NbO(AsO4) in P4/n, Si on As's site, in the growth that favours it most by r2SCAN with HSE06 band edges -> defect formation energy E^f for a mid-gap Fermi level 0.75 eV
wurtzite-derived BeN2Si, Li_Be defect, at the chemical potential limit most favorable to the defect by r2SCAN with HSE06 band edges (remark: further charges may be stable) -> defect formation energy E^f for a mid-gap Fermi level 0.62 eV
Cu2O7Sr4 in P21/c, Sr_i defect, assuming phase equilibrium with the bulk decomposition products by r2SCAN with HSE06 band edges (remark: further charges may be stable) -> defect formation energy E^f for a mid-gap Fermi level 4.75 eV
O2TeY2 in I4/mmm, V_Y defect, at the chemical potential limit most favorable to the defect by r2SCAN with HSE06 band edges (remark: further charges may be stable) -> defect formation energy E^f for a mid-gap Fermi level 2.22 eV
mazorite (Ba3O8P2), K_Ba defect, Wyckoff 6c, x = 0, y = 0, z = 0.21, in the chemical potential limit that most favors the defect by r2SCAN with HSE06 band edges (remark: further charges may be stable) -> defect formation energy E^f for a mid-gap Fermi level -1.42 eV
CaF2 in Pnma, Na on Ca's site, in the growth that favours it most by r2SCAN with HSE06 band edges (remark: further charges may be stable) -> defect formation energy E^f for a mid-gap Fermi level -2.09 eV
monoclinic HfO2 in P21/c, interstitial Ar, in the growth that favours it most by r2SCAN with HSE06 band edges -> defect formation energy E^f for a mid-gap Fermi level 6.76 eV
SrSnV2O8 in C2/c, La on Sr's site, in the growth that favours it most by r2SCAN with HSE06 band edges (remark: further charges may be stable) -> defect formation energy E^f for a mid-gap Fermi level -0.21 eV
beta-Al2O4Sr in P63, Pm_Sr defect, 2b position, (x, y, z) = (1/3, 2/3, 0.48), growth chemical potentials giving the defect its lowest E_form by r2SCAN with HSE06 band edges (remark: further charges may be stable) -> defect formation energy E^f for a mid-gap Fermi level -0.90 eV
CuFSrTe in P4/nmm, Sr_Cu defect, at the chemical potential limit most favorable to the defect by r2SCAN with HSE06 band edges -> defect formation energy E^f for a mid-gap Fermi level 3.98 eV
coesite (O2Si), Cu_i defect, at the chemical potential limit most favorable to the defect by r2SCAN with HSE06 band edges -> defect formation energy E^f for a mid-gap Fermi level 3.24 eV
ClGaTe in Pnnm, Mg_Ga defect, at the chemical potential limit most favorable to the defect by r2SCAN+rVV10 with HSE06 band edges (remark: further charges may be stable) -> defect formation energy E^f for a mid-gap Fermi level 1.54 eV
K3NaO6Th2 in C2/c, Na_K defect, Wyckoff 4c, x = 0.25, y = 0.25, z = 0, in the chemical potential limit that most favors the defect by r2SCAN with HSE06 band edges -> defect formation energy E^f for a mid-gap Fermi level 0.17 eV
Ga4O8Si in C2/m, Si_Ga defect, Wyckoff position 4i (0.46, 0, 0.28), at the chemical potential limit that most favours the defect by r2SCAN with HSE06 band edges -> defect formation energy E^f for a mid-gap Fermi level -0.79 eV
BaO21V8 in P-1, Vac_V defect, Wyckoff position 2i (0.46, 0.18, 0.08), at the chemical potential limit that most favours the defect by r2SCAN with HSE06 band edges (remark: further charges may be stable) -> defect formation energy E^f for a mid-gap Fermi level 4.68 eV
MgSe4Zn3 in I-42m, Ni_Mg defect, at the chemical potential limit most favorable to the defect by r2SCAN with HSE06 band edges -> defect formation energy E^f for a mid-gap Fermi level 0.45 eV
SrGa2O4 in P21/c, F on O's site, site 4e at 0.23 0.75 0.29, in the growth that favours it most by r2SCAN with HSE06 band edges -> defect formation energy E^f for a mid-gap Fermi level 0.13 eV
BLiO2 in I-42d, V_B defect, at the chemical potential limit most favorable to the defect by r2SCAN with HSE06 band edges -> defect formation energy E^f for a mid-gap Fermi level 0.53 eV
C40 CrSi2 in P6222, Sb on Si's site, in the growth that favours it most by r2SCAN with HSE06 band edges (remark: further charges may be stable) -> defect formation energy E^f for a mid-gap Fermi level 3.25 eV
Na2CaP2S6·8H2O in C2/c, F_O defect, Wyckoff position 8f (0.01, 0.04, 0.65), chemical potentials set by the host's decomposition products by r2SCAN+rVV10 with HSE06 band edges -> defect formation energy E^f for a mid-gap Fermi level 1.86 eV
Ba2O6SeSr in Fm-3m, V_O defect, at the chemical potential limit most favorable to the defect by r2SCAN with HSE06 band edges (remark: further charges may be stable) -> defect formation energy E^f for a mid-gap Fermi level 2.09 eV
BaLa2O7Sc2 in P42/mnm, Zr_La defect, at the chemical potential limit most favorable to the defect by r2SCAN with HSE06 band edges -> defect formation energy E^f for a mid-gap Fermi level -0.26 eV
Al2Ba2CaP4 in C2/m, V_Ba defect, at the chemical potential limit most favorable to the defect by r2SCAN+rVV10 with HSE06 band edges (remark: further charges may be stable) -> defect formation energy E^f for a mid-gap Fermi level 1.74 eV
As4BaMg5 in P-3m1, As_i defect, at the chemical potential limit most favorable to the defect by r2SCAN with HSE06 band edges (remark: further charges may be stable) -> defect formation energy E^f for a mid-gap Fermi level 1.65 eV
ZnInPS in R3m, V on Zn's site, in the growth that favours it most by r2SCAN with HSE06 band edges -> defect formation energy E^f for a mid-gap Fermi level 1.10 eV
cubic CdS in F-43m, N_S defect, at the chemical potential limit most favorable to the defect by r2SCAN with HSE06 band edges -> defect formation energy E^f for a mid-gap Fermi level 3.17 eV
SSb2Te2 in R-3m, V_Sb defect, at the chemical potential limit most favorable to the defect by r2SCAN+rVV10 with HSE06 band edges -> defect formation energy E^f for a mid-gap Fermi level 0.11 eV
CdCu2GeS3Te in Cm, Li_Cd defect, at the chemical potential limit most favorable to the defect by r2SCAN with HSE06 band edges -> defect formation energy E^f for a mid-gap Fermi level 0.23 eV
AlLi3N2 in Ia-3, N_Al defect, at the chemical potential limit most favorable to the defect by r2SCAN with HSE06 band edges -> defect formation energy E^f for a mid-gap Fermi level 5.28 eV
AsPRb2Zn2 in P-6m2, As_Zn defect, Wyckoff position 1c at (1/3, 2/3, 0), chemical potential limit giving the lowest defect formation energy by r2SCAN+rVV10 with HSE06 band edges (remark: further charges may be stable) -> defect formation energy E^f for a mid-gap Fermi level 1.33 eV
Li2Se3Sn in Cc, Sb_Sn defect, at the chemical potential limit most favorable to the defect by r2SCAN+rVV10 with HSE06 band edges -> defect formation energy E^f for a mid-gap Fermi level 0.69 eV
Ca2ZnO3 in Cmc21, Fe on Zn's site, in the growth that favours it most by r2SCAN with HSE06 band edges (remark: further charges may be stable) -> defect formation energy E^f for a mid-gap Fermi level -0.58 eV